{"compound": "YCo2Si2(105) slab", "space_group": "I4/mmm", "system": "spin-restricted", "method": "r2SCAN meta-GGA", "electron work function [eV]": 3.9}
{"compound": "CaSc2O(001) slab", "space_group": "P4/nmm", "method": "r2SCAN meta-GGA", "electron work function [eV]": 2.8}
{"compound": "V4Zn2C3(0001) slab", "space_group": "P-3m1", "method": "r2SCAN meta-GGA", "electron work function [eV]": 4.4}
{"compound": "cubic perovskite SrTaO3(100) slab", "method": "r2SCAN+rVV10", "electron work function [eV]": 2.6}
{"compound": "Zr3FeSb3(010) slab", "space_group": "Cmc21", "method": "r2SCAN meta-GGA", "electron work function [eV]": 4.4}
{"compound": "FeCo6Ge3(001) slab", "space_group": "P21/m", "method": "r2SCAN meta-GGA", "electron work function [eV]": 4.6}
{"compound": "GeTe3(10-10) slab", "space_group": "P-3m1", "method": "r2SCAN+rVV10", "electron work function [eV]": 4.8}
{"compound": "Ir2CuB(10-10) slab", "space_group": "P63/mmc", "method": "r2SCAN meta-GGA", "electron work function [eV]": 5.3}